Computed values

Formula  Symmetry  Case  Theory  Remark  Result
M-LiTa3O8  -  V_O center, site 8f at 0.15 0.05 0.06  r²SCAN with HSE06 band edges  further charges may be stable  unpaired-spin count for q = +2 0.00; unpaired-spin count for q = +1 1; unpaired-spin count for q = 0 0.00
lithium metagermanate  Cmc21  Mg_Li center  r²SCAN with HSE06 band edges  -  unpaired-spin count for q = +1 0.00; unpaired-spin count for q = 0 1; unpaired-spin count for q = -1 0.00
Be2Sn2As3P  C2  V_Sn center  r²SCAN with HSE06 band edges  -  unpaired-spin count for q = +1 1; unpaired-spin count for q = 0 0.00
YPSe3S  P-1  F_S center  r²SCAN+rVV10 with HSE06 band edges  -  unpaired-spin count for q = +1 0.00; unpaired-spin count for q = 0 1; unpaired-spin count for q = -1 0.00
Cu2CdSiSe2S2  C2  V_Cd center  r²SCAN with HSE06 band edges  further charges may be stable  unpaired-spin count for q = -1 1; unpaired-spin count for q = -2 0.00
Pb6B10O21  P-1  Bi_Pb center, site 2i at 0.24 0.26 0.06  r²SCAN with HSE06 band edges  further charges may be stable  unpaired-spin count for q = +1 0.00; unpaired-spin count for q = 0 1; unpaired-spin count for q = -1 0.00
AgZn2AlSe4  I-42m  N_Se center  r²SCAN with HSE06 band edges  further charges may be stable  unpaired-spin count for q = 0 1; unpaired-spin count for q = -1 0.00
Ca4Al2Si2O11  C2  Li on Ca's site, site 2a at 0 0 0  r²SCAN with HSE06 band edges  further charges may be stable  unpaired-spin count for q = 0 1; unpaired-spin count for q = -1 0.00
spinel Sn3N4  Fd-3m  Ga on Sn's site, site 8a at 0.12 0.12 0.12  r²SCAN with HSE06 band edges  -  unpaired-spin count for q = +3 2; unpaired-spin count for q = -1 0.00
2H-silicon carbide  -  V_C center  r²SCAN with HSE06 band edges  -  unpaired-spin count for q = +2 0.00; unpaired-spin count for q = +1 1; unpaired-spin count for q = 0 0.00; unpaired-spin count for q = -1 1; unpaired-spin count for q = -2 0.00
Ba4TiN4  P-1  Fe on Ti's site  r²SCAN with HSE06 band edges  further charges may be stable  unpaired-spin count for q = +2 2; unpaired-spin count for q = +1 3; unpaired-spin count for q = 0 4; unpaired-spin count for q = -1 5
Zr(PO4)F  C2/c  N on O's site, site 8f at 0.16 0.01 0.41  r²SCAN with HSE06 band edges  -  unpaired-spin count for q = +1 2; unpaired-spin count for q = 0 1; unpaired-spin count for q = -1 0.00
iodine trichloride  P21/c  O_Cl center, site 4e at 0.25 0.75 0.3  r²SCAN+rVV10 with HSE06 band edges  -  unpaired-spin count for q = +1 0.00; unpaired-spin count for q = 0 1; unpaired-spin count for q = -1 0.00
La2GeI2  R-3m  vanadium-on-La substitution  r²SCAN+rVV10 with HSE06 band edges  further charges may be stable  unpaired-spin count for q = +2 0.00; unpaired-spin count for q = +1 1; unpaired-spin count for q = 0 2; unpaired-spin count for q = -1 3
CsMgH3  R-3m  H_i center  r²SCAN with HSE06 band edges  -  unpaired-spin count for q = +1 0.00; unpaired-spin count for q = 0 1; unpaired-spin count for q = -1 0.00
K2NiF4-type calcium orthogermanate  -  V_Ge center  r²SCAN with HSE06 band edges  -  unpaired-spin count for q = +2 0.00; unpaired-spin count for q = +1 1; unpaired-spin count for q = 0 0.00; unpaired-spin count for q = -1 1; unpaired-spin count for q = -2 0.00; unpaired-spin count for q = -3 1
MgAl2Se4  R-3m  Co_Mg center  r²SCAN+rVV10 with HSE06 band edges  -  unpaired-spin count for q = +1 0.00; unpaired-spin count for q = 0 3; unpaired-spin count for q = -1 2
Al4C2SeS  I-4  N_S center  r²SCAN with HSE06 band edges  further charges may be stable  unpaired-spin count for q = 0 1; unpaired-spin count for q = -1 0.00
Li5TaO5  C2/m  V_O center, site 4i at 0.16 0 0.82  r²SCAN with HSE06 band edges  -  unpaired-spin count for q = +2 0.00; unpaired-spin count for q = +1 1; unpaired-spin count for q = 0 0.00; unpaired-spin count for q = -1 1
luzonite-type InGa3P4  P-43m  P on In's site  r²SCAN with HSE06 band edges  -  unpaired-spin count for q = +2 0.00; unpaired-spin count for q = +1 1; unpaired-spin count for q = 0 0.00; unpaired-spin count for q = -1 1
ZnSiSb2  I-42d  P_Si center  r²SCAN+rVV10 with HSE06 band edges  -  unpaired-spin count for q = +1 0.00; unpaired-spin count for q = 0 1; unpaired-spin count for q = -1 0.00
C-type scandia  -  Ta_i center  r²SCAN with HSE06 band edges  -  unpaired-spin count for q = -1 0.00
ScGeSbO6  P42nm  V_Ge center  r²SCAN with HSE06 band edges  further charges may be stable  unpaired-spin count for q = +1 1; unpaired-spin count for q = 0 0.00; unpaired-spin count for q = -3 1; unpaired-spin count for q = -4 0.00
K2HfH6  P-62m  V_H center, site 3g at 0.69 0 0.5  r²SCAN with HSE06 band edges  -  unpaired-spin count for q = +1 0.00; unpaired-spin count for q = 0 1; unpaired-spin count for q = -1 0.00